1. monoclinic CdMg2Te3 (No. 9), P_Te (site 1 of 3), 1 in 18: MACE-MPA-0+D3(BJ) (machine-learned potential) substitution energy E_sub 0.7 eV
2. hexagonal PtCaAs (No. 187), Pt_As^{0} (site 2 of 2), 36-atom cell, from the pure elements: r2SCAN meta-GGA formation energy 1.7 eV
3. monoclinic Cd5ZnSe3TeS2 (No. 6): PET-MAD-S 1.6 (machine-learned potential) isotropic aggregate VS 1.799 km/s, Debye temperature derived from elastic moduli 199.5 K
4. MnZn3Te4 (P-42m), Cu substituting for Zn (site 2 of 2), 1 in 12: DFT (PBEsol) lattice parameter a 6.049 Å, c lattice constant 6.116 Å, ⟨d⟩ from the doped site to its 4 NNs 2.554 Å, relative variation of the volume per atom -1.179 %
5. tetragonal AlInLi2Se4 (No. 121), Ti_In, 1 in 4: r2SCAN+rVV10 total spin magnetic moment of the cell 1 μB, highest spin magnetic moment among all atomic sites 0.875 μB
6. trigonal Co9WTa2 (No. 164): DFT (PBEsol) bulk modulus B0 286 GPa
7. tetragonal Ni3Pt (No. 139), (100) facet, 3.6 Å film: PBEsol+SOC net spin moment 0.6 μ_B/atom
8. tetragonal TiSc2As3 (No. 139), (110) facet, 10.6 Å film: LDA (VWN) calculated electronic band gap 0.0 eV